We ran HISS on CaAg3Ga2 in Cmmm and found that its incompressibility is 69 GPa.